First-principles data

alpha-Cu3V2O8 in P-1, Bi substituting for Cu (4-fold site), 1 in 6
functional: r2SCAN
remark: doubtful
ΔE_sub: -0.43 eV